alpha-quartz silica (P3$_{2}$21), Ag interstitial, charge 0, spin 1/2, about C2 symmetry, nucleus: O with 2 Si at 1.62 to 1.63 Å, 2.96 Å from the atom with the most spin, mean of 2 alike by DD-PBE0 on HSE06 geometries (remark: this charge is never the stable one) -> ¹⁷O Fermi contact term -11.3 MHz, b(¹⁷O) in A∥ = a + 2b -0.74 MHz, eQV_zz/h at the ¹⁷O nucleus -5.42 MHz, spin density integrated over the atom's Voronoi cell 0.010 electrons
O-covered Cu(111) at a coverage of 13.7 O atoms/nm², starting from the clean surface, removal of one surface atom as CuO(g), A = 0.66 nm² per surface cell by rev-vdW-DF2//r²SCAN+rVV10 (remark: not checked against measurements; a rebuilt layer, which a real surface needn't reach; an upper bound; r2SCAN+rVV10's magnetism here may be an artefact) -> removal energy at the easiest site found, with any ligands taken from the surface 4.94 eV
added hydrogen atom in amorphous Cu$_{50}$Zr$_{50}$, single structural model, most stable position, neighboring zirconium atoms at 2.02, 2.05, 2.07 and 2.08 Å, no zero-point correction by RPBE on rescaled r²SCAN geometries (remark: the same calculation in r2SCAN missed its lab check on diffusion barriers; a learned potential made the glass) -> solution energy E$_{sol}$ at the lowest-energy site (per atom, referenced to H$_{2}$ gas) -0.69 eV
cadmium-doped HfO$_{2}$, antipolar orthorhombic phase (Pbca), 9.38% of cation sites doped, 4.69% of oxygen sites vacant as compensation, fully relaxed Hf$_{29}$Cd$_{3}$O$_{61}$ supercell, one special quasi-random structure by PBEsol (remark: not checked against measurements) -> shortest pseudocubic lattice parameter 5.022 Å, b$_{pc}$ (a$_{pc}$ ≤ b$_{pc}$ ≤ c$_{pc}$) 5.096 Å, longest pseudocubic lattice parameter 5.180 Å
a-Al$_{2}$O$_{3}$ with a surface OH coverage of 7.2 per nm², MoCl5 adsorbed on a full inhibitor layer of aniline (bound by aniline + OH* → C6H6N* + H2O; 4.5 per nm²), slab cell with a surface area of 1.11 nm² by HSE06-D3(BJ)//r²SCAN+rVV10 (remark: not checked against measurements; its electronic state is in doubt; one patch of a glass that a learned potential made; the slab has a lower form) -> molecular adsorption energy (negative if bound) -0.61 eV
gaseous RuO3F, name: fluorotrioxoruthenium by ωB97M-V without VV10//ωB97X-D3(BJ) -> dipole moment 0.91 D
H-terminated Si(001)-(2×1) except at the reaction site, reaction AsH2* + H* → AsH* + H2(g) (elimination from an adsorbed fragment; the group's H leaves with the other site's H) at neighbouring atoms of two dimers in one row (Si-AsH2 and Si-H), lateral cell area of 2.36 nm² by r²SCAN+rVV10 (remark: not checked against measurements; a spin crossing wasn't calculated; its electronic state is in doubt; the saddle may be that of another motion) -> activation energy 2.07 eV, overall energy barrier including desorption (largest rise from any state to a later one) 2.07 eV
CH$_{3}$CH$_{2}$CH$_{2}$CH$_{2}$/W(110) adsorption system by r²SCAN+rVV10//rev-vdW-DF2 (remark: the same calculation in rev-vdW-DF2 missed its lab check) -> formation energy referenced to gas-phase CH$_{4}$ and H$_{2}$ 1.42 eV
pair of neutral Na and Ar atoms in vacuum, ΔE = E$_{pair}$ − ΣE_atom, lowest electronic state identified by scalar-relativistic MP2 (remark: not checked against measurements) -> pair potential V(r) at r = 1.5 Å 10.33 eV, pair potential V(r) at r = 1.6 Å 7.059 eV, pair potential V(r) at r = 1.8 Å 3.290 eV, pair potential V(r) at r = 2 Å 1.567 eV, pair potential V(r) at r = 2.2 Å 0.788 eV, pair potential V(r) at r = 2.4 Å 0.431 eV
monoclinic hafnia (P2$_{1}$/c), F-for-O substitution, charge 0, spin 1/2, on the O site with 3 Hf at a mean 2.08 Å, about C1 symmetry, nucleus: Hf with 7 O at 2.04 to 2.26 Å, 5.66 Å from the atom with the most spin by PBEsol on HSE06 geometries -> spin density integrated over the atom's Voronoi cell 0.015 electrons
WF6 adsorbed on β-Si3N4(0001) with 6.0 OH and 6.0 NH per nm², coverage 0.67 per nm², intact by HSE06-D3//r²SCAN+rVV10 (remark: not checked against measurements; the surface is metastable, as it has a lower form; a bond of the surface opens) -> adsorption energy E$_{ads}$ (negative = exothermic) -0.60 eV
gaseous (CH3)2CS by ωB97M-V//ωB97X-D3(BJ) (remark: not checked against measurements) -> electron affinity E(optimized neutral) − E(optimized anion) 0.23 eV
gaseous RhF(OH)⁺, triplet, cation of: fluoro(hydroxo)rhodium by B2GP-PLYP-D3(BJ)//ωB97X-D3(BJ) -> electronic spin-state splitting E$_{quintet}$ − E$_{triplet}$ 0.21 eV
cyclo-CH$_{2}$CH$_{2}$CH$_{2}$CH$_{2}$CH$_{2}$CH$_{2}$_ads at the Rh(111) surface by optB88-vdW//rev-vdW-DF2 (remark: the same calculation in rev-vdW-DF2 missed its lab check on binding energies) -> Gibbs free energy change on adsorption (harmonic) at 200 °C and 10 Pa 0.24 eV, Gibbs free energy change on adsorption (harmonic) at 300 °C and 10 Pa 0.46 eV, Gibbs free energy change on adsorption (harmonic) at 400 °C and 10 Pa 0.69 eV
zinc-blende indium phosphide (F-43m), H-vacancy pair ($\mathrm{H_{i}}$–$\mathrm{Vac_{In}}$), charge -2, C3v symmetry, atom: the defect's H, with 1 P as neighbours by r²SCAN -> maximum eigenvalue of the atom's 3×3 on-site Hessian block (all other atoms frozen) 20.0 eV/Å², self-force constant along the middle principal axis with the rest of the lattice frozen 1.24 eV/Å², lowest eigenvalue of the single-atom Hessian (all other atoms frozen) 1.23 eV/Å², harmonic zero-point energy difference (H minus D) 62 meV
amorphous In-Ga-Zn-O (In:Ga:Zn = 2:1:2), Zn atom (bonded to 4 O; 3.62 Å from the defect) at an O vacancy (charge 0; the missing O was bonded to 1 In and 3 Zn; nearest metals Zn at 1.5 Å, Zn at 1.6 Å, In at 2.0 Å, Zn at 3.1 Å and Ga at 3.6 Å) by HSE06 on r²SCAN geometries (remark: such values missed their lab check; a learned potential made the glass) -> C_Q (e²qQ/h) of ⁶⁷Zn 20.7 MHz
[Ni(NH$_{2}$O)(H$_{2}$O)$_{5}$]⁺ cation in water, octahedral, triplet, ligand bound by 1 amine N; ligand, in any protonation state: hydroxylamine by ωB97M-V/SMD//B3LYP-D4 with 12 explicit outer waters -> combined IAO charge of all outer-sphere H2O molecules 0.16 e
the gas-phase dissociative electron attachment e⁻ + ZrS2 → ZrS⁻ + S by ωB97M-V//ωB97X-D3(BJ) (remark: not checked against measurements) -> 0 K thermochemical threshold energy 3.61 eV
rock salt GaN with Zn on 25% of the cation sites and Hf on 25% of the cation sites, stress-free, one quasi-random Ga24Zn12Hf12N48 cell by r²SCAN+rVV10 (remark: this method missed its lab check) -> energy relative to the wurtzite phase 354.2 meV per formula unit
Sc$_{3}$P$_{2}$ (Pnma), r²SCAN geometry, b < a < c setting by HSE06 -> ballistic conductance per unit area across the (001) plane 0.160 ×10¹⁵ S/m², ballistic conductance per unit area across the (100) plane 0.149 ×10¹⁵ S/m², ballistic conductance per unit area across the (010) plane 0.360 ×10¹⁵ S/m², ballistic conductance per unit area across the (110) plane 0.327 ×10¹⁵ S/m², ballistic conductance per unit area across the (101) plane 0.158 ×10¹⁵ S/m², ballistic conductance per unit area across the (011) plane 0.351 ×10¹⁵ S/m²
decomposition of surface-bound CH$_{3}$NC to surface-bound CH$_{2}$NC and hydrogen adatom on Mo(110) by harmonic transition-state theory on RPBE//rev-vdW-DF2 -> log10 k$_{f}$(200 °C) in s⁻¹ 2.8, log10 k$_{f}$(300 °C) in s⁻¹ 4.5, log10 k$_{f}$(400 °C) in s⁻¹ 5.7, log10 of the site-normalized backward rate constant in s⁻¹ at unit coverages, 300 °C 5.6
WSe$_{2}$ (3 layers, stacking AbA/BaB/AbA), site order: bottom to top, uppercase = anion by LDA (remark: not checked against measurements) -> a (fixed at the monolayer value) 3.252 Å, electrostatic potential step Δφ across the slab (vacuum above minus below) 0.0 mV, out-of-plane polarization P_2D (positive upward) 0.000 pC/m
iridium monosilicide (Pnma), isolated 0.83 nm thick (100) slab, [001] transport at 300 K, 9 atomic layers, two Si-terminated surfaces with an as-cut outer Si–Ir interlayer distance of 1.00 Å by PBEsol + non-self-consistent spin-orbit coupling on rescaled r²SCAN geometries (remark: not checked against measurements) -> ballistic conductance normalised to width 6.20 G₀/nm, area-specific ballistic conductance G$_{bal}$/A 0.579 ×10¹⁵ S/m², area-normalized ballistic conductance relative to bulk 1.85, ratio of electrical conductivity to that of the bulk for a common constant relaxation time 1.81
a-InGaO (In:Ga = 1:1), O atom (bonded to 3 In and 1 Ga; 3.50 Å from the defect) at an O vacancy (charge 0; the missing O was bonded to 2 In and 1 Ga; nearest metals In at 1.6 Å, In at 1.8 Å, Ga at 2.2 Å, Ga at 3.6 Å and Ga at 3.7 Å) by r²SCAN (remark: such values missed their lab check; a learned potential made the glass) -> ¹⁷O quadrupole coupling constant (C_Q) -2.29 MHz, quadrupole asymmetry parameter η 0.22